{"compound": "In4Ga3P6Sb", "space_group": "R3m", "method": "r²SCAN+SOC", "remark": "doubtful: it includes the strain energy of another functional's geometry", "formation energy [eV per atom]": -0.35}
{"compound": "PtPdGeSi", "space_group": "P4mm", "method": "MACE-MPA-0 (machine-learned potential)", "formation energy [eV per atom]": -0.43}
{"compound": "silver disilicate (Ag6Si2O7)", "space_group": "C2/m, No. 12", "method": "DFT-HSE06", "remark": "doubtful: it includes the strain energy of another functional's geometry", "formation energy [eV per atom]": -1.19}
{"compound": "LaCsSeTe", "space_group": "R3m", "method": "AM05", "formation energy [eV per atom]": -1.72}
{"compound": "InSbSe3", "space_group": "P3m1, No. 156", "method": "r²SCAN+D3(BJ)", "formation energy [eV per atom]": -0.48}
{"compound": "In4GaAs5", "space_group": "I-4, No. 82", "method": "OFR2", "remark": "doubtful: it includes the strain energy of another functional's geometry", "formation energy [eV per atom]": -0.33}
{"compound": "Ta3NbMo4", "space_group": "P4/mmm, No. 123", "method": "DFT (LDA)", "remark": "doubtful: it includes the strain energy of another functional's geometry", "formation energy [eV per atom]": -0.16}
{"compound": "La2YAg3O6", "space_group": "C2/m, No. 12", "method": "DFT-PBEsol", "formation energy [eV per atom]": -2.27}
{"compound": "Cd2SnSSe2", "space_group": "P-3m1, No. 164", "method": "DFT-PBEsol", "formation energy [eV per atom]": -0.47}
{"compound": "Ta6NiAl", "space_group": "Pm-3, No. 200", "method": "DFT (LDA)", "remark": "doubtful: it includes the strain energy of another functional's geometry", "formation energy [eV per atom]": -0.06}
{"compound": "Pb3Zn3Se5Te", "space_group": "P3m1, No. 156", "method": "DFT-HSE06", "remark": "doubtful: it includes the strain energy of another functional's geometry", "formation energy [eV per atom]": -0.55}
{"compound": "ScTiNi", "space_group": "Pnma, No. 62", "method": "DFT (LDA)", "formation energy [eV per atom]": -0.38}
{"compound": "Co2WAl3", "space_group": "P-4m2, No. 115", "method": "MACE-MPA-0 (machine-learned potential)", "formation energy [eV per atom]": -0.18}
{"compound": "ZrNb2Al4", "space_group": "I4/mmm, No. 139", "method": "SevenNet-0 (machine-learned potential)", "formation energy [eV per atom]": -0.41}
{"compound": "ScPt5As", "space_group": "P4/mmm, No. 123", "method": "DFT-PBEsol", "formation energy [eV per atom]": -0.76}
{"compound": "CoAg6Al", "space_group": "P4/mmm", "method": "PET-OMat-S (machine-learned potential)", "remark": "not the ground state", "formation energy [eV per atom]": 0.14}
{"compound": "Au6Si", "space_group": "P4/mmm", "method": "PET-OMat-S (machine-learned potential)", "formation energy [eV per atom]": -0.03}
{"compound": "Ti3Nb3C4", "space_group": "P3m1, No. 156", "method": "PET-OMat-S (machine-learned potential)", "formation energy [eV per atom]": -0.57}
{"compound": "C6H8Cl2N2Pt", "space_group": "P2/c, No. 13", "method": "DFT-PBEsol", "remark": "doubtful: it includes the strain energy of another functional's geometry", "formation energy [eV per atom]": -0.24}
{"compound": "BeAg2PbS4", "space_group": "I-42m, No. 121", "method": "DFT-r2SCAN", "formation energy [eV per atom]": -0.40}
{"compound": "HgB2C8N8", "space_group": "P-3m1, No. 164", "method": "rev-vdW-DF2", "formation energy [eV per atom]": 0.34}
{"compound": "Co3Ni3Pt2", "space_group": "Pmmm, No. 47", "method": "DFT-HSE06", "remark": "doubtful: it includes the strain energy of another functional's geometry", "formation energy [eV per atom]": -0.27}
{"compound": "BaPt4Ag", "space_group": "F-43m, No. 216", "method": "DFT-HSE06", "formation energy [eV per atom]": -0.46}
{"compound": "WOBr4", "space_group": "I4", "method": "DFT-r2SCAN", "remark": "doubtful: it includes the strain energy of another functional's geometry", "formation energy [eV per atom]": -1.13, "expt.": "formation enthalpy = -130.1 kcal/mol (298 K)"}
{"compound": "Pt3Se2", "space_group": "R32, No. 155", "method": "SCAN+rVV10", "formation energy [eV per atom]": -0.13}
{"compound": "MgSbTe2I", "space_group": "C2/m", "method": "DFT (LDA)", "remark": "doubtful: it includes the strain energy of another functional's geometry", "formation energy [eV per atom]": -0.60}
{"compound": "Cd2Zn3Se3Te2", "space_group": "R3m, No. 160", "method": "optB88-vdW", "remark": "doubtful: it includes the strain energy of another functional's geometry", "formation energy [eV per atom]": -0.50}
{"compound": "FePt2Cd", "space_group": "P4/mmm", "method": "DFT (LDA)", "remark": "doubtful: it includes the strain energy of another functional's geometry", "formation energy [eV per atom]": -0.23}
{"compound": "Zr2N2Te", "space_group": "Immm, No. 71", "method": "DFT-r2SCAN", "formation energy [eV per atom]": -1.68}
{"compound": "NaVO2", "space_group": "P2/c, No. 13", "method": "DFT-PBEsol", "formation energy [eV per atom]": -2.07}
{"compound": "TaTcIrAl", "space_group": "P-43m, No. 215", "method": "DFT-PBEsol", "formation energy [eV per atom]": -0.68}
{"compound": "scandium orthoniobate (ScNbO4)", "space_group": "I41/amd, No. 141", "method": "DFT-HSE06", "remark": "doubtful: it includes the strain energy of another functional's geometry", "formation energy [eV per atom]": -3.12}